First-principles data

hexagonal Pb5GeSe6 in No. 189 was studied in HSE06, where its computed band gap equals 0.36 eV.
the (100) tetragonal La2SbTe3 surface in No. 129 (6.6 Å thick film) was studied in HSE06, where its computed band gap equals 0.00 eV.
Within GGA-PBEsol, WMoPt4 in P4/mmm is found to have a computed band gap of 0.00 eV.
the (101) tetragonal V4Ru4Ir5 surface in No. 87 (10.5 Å thick film) was studied in HSE12s, where its computed band gap equals 0.00 eV.